First-principles data

Within r2SCAN+U, trigonal ZnCoIrO6 (P-31c, #163) is found to have a calculated band gap including spin-orbit coupling of 0.00 eV.
Ti4MnIr3 (I4/mmm) was studied in r2SCAN, where its calculated band gap including spin-orbit coupling equals 0.00 eV.